Si(110) surface covered with adsorbed hydrogen, reaction SiCl4(g) + H* → SiCl3* + HCl(g) (exchange with a surface group; the two bonds swap partners) at a surface Si atom, 1.25 nm² slab cell; r2SCAN+rVV10; zero-point vibrational energy (ZPVE) correction to the barrier height, measured from the adsorbed state: -0.09 eV; zero-point energy correction to the transition-state energy relative to the separated reactants: -0.08 eV; zero-point vibrational energy (ZPVE) correction to the adsorption energy of the reactant before it reacts: 0.01 eV; zero-point energy correction to the reaction energy from the separated reactants to the separated products: -0.04 eV
α-cristobalite SiO2(101) with 4.9 Si-H per nm², etch step (*O)3SiH + H2O(g) → (*O)3Si(OH) + H2(g) (H2O replacing H), 1.63 nm² cell; r2SCAN+rVV10; ZPE correction to Ea (adsorbed state → TS): -0.08 eV; ZPE correction to the transition-state energy relative to the separated reactants: -0.02 eV; zero-point vibrational energy (ZPVE) correction to the pre-reaction adsorption energy: 0.06 eV; zero-point energy correction to the reaction energy from separated reactants to separated products: -0.16 eV